Calculated properties

| crystal | case | theory | remark | result |
|---|---|---|---|---|
| Ru(0001)-(2×2) with 0.25 ML of O in hcp sites | C atom (bonded to H, 2 C and Pt; one of 2 alike) of intact adsorbed Pt(MeCp)Me3, coverage 0.99 per nm² | r2SCAN ΔSCF on r2SCAN+rVV10 geometries | not checked against measurements; partly dissociated, with a bond stretched by over 18% | core-level C 1s binding-energy shift (relative to C bonded to H, 2 C and Pt in gaseous Pt(MeCp)Me3, 1.43, 1.43 and 2.33 Å from its heavy neighbours, after adding the adsorbate-free surface's work function) -0.74 eV; initial-state part of the C 1s shift (relative to C bonded to H, 2 C and Pt in gaseous Pt(MeCp)Me3, 1.43, 1.43 and 2.33 Å from its heavy neighbours, after adding the adsorbate-free surface's work function) 1.16 eV; final-state (screening) part of the C 1s shift (relative to C bonded to H, 2 C and Pt in gaseous Pt(MeCp)Me3, 1.43, 1.43 and 2.33 Å from its heavy neighbours, after adding the adsorbate-free surface's work function) -1.90 eV |
| bare NiAl(110) | C atom (bonded to O and Co, and to Ni of the surface; one of 2 alike) of intact adsorbed CoCp(CO)2, coverage 1.08 per nm² | r2SCAN+rVV10 | - | C-O bond distance 1.18 angstrom; C-Co bond distance 1.89 angstrom; carbon–nickel bond distance to the surface 1.87 angstrom; height relative to the topmost heavy atom of the surface before adsorption 1.9 angstrom |